| compound | symmetry | case | method | remark | substitution energy [eV] |
|---|---|---|---|---|---|
| SbAs$_{7}$ | Pm, No. 6 | P-on-As substitution (P$_{As}$) (site 7 of 7), substituted fraction x = 1/28 | PET-OMAD-S (machine-learned potential) | doubtful: it includes the strain energy of another functional's geometry | 0.2 |
| InAlO3 | P63/mmc | Mg substituting for Al, 1 in 6 | SevenNet-l3i5+D3(BJ) (machine-learned potential) | - | 2.1 |
| HfTiSi$_{4}$ | F222, No. 22 | Zr-on-Hf substitution (Zr$_{Hf}$), substituted fraction x = 1/6 | PBEsol | - | -0.1 |
| RbCu$_{4}$S$_{3}$ | P4/mmm, No. 123 | La-on-Rb substitution (La$_{Rb}$), substituted fraction x = 1/4 | PBE | - | -1.4 |
| SrHfSb2 | R-3m | Si substituting for Sb, 1 in 14 | PBEsol | - | 1.0 |
| YCoGa$_{5}$ | P4/mmm, No. 123 | Fe-on-Co substitution (Fe$_{Co}$), substituted fraction x = 1/4 | LDA | doubtful: it includes the strain energy of another functional's geometry | 0.3 |
| NaLaScNbO6 | C2/m | Ba substituting for La, 1 in 4 | PBEsol | - | 3.9 |
| HfZrCN | R3m | O substituting for C, 1 in 7 | MACE-MPA-0 (machine-learned potential) | - | -3.5 |
| MoRuAl4 | Cmmm | Pb substituting for Al (next to 9 Al, 2 Mo and 3 Ru), 1 in 24 | PBE | - | 1.9 |
| Ca3NSb | Pm-3m | Sn substituting for Sb, 1 in 7 | PBE | - | 1.5 |
| soda niter (NaNO$_{3}$) | - | Zn-on-Na substitution (Zn$_{Na}$), substituted fraction x = 1/8 | PBE | - | 3.2 |
| ilmenite NaBiO3 | R-3 | Mg substituting for Na, 1 in 6 | PBE | - | -2.0 |